DFT results

rev-vdW-DF2 gives the reaction cyclo[CCHCHCHCHCH]* → cyclo[CCCHCHCHCH]* + H* on Ru(10-15) (remark: this method missed its lab check) an activation barrier from the adsorbed reactant of 0.77 eV.